[DFT (PBEsol)] SrAgAl3Ga3 (P4mm, #99), -1% (100) biaxial strain: energy relative to the unstrained cell = 1.469 meV/atom, mean in-plane stress, positive in tension = -1.280 GPa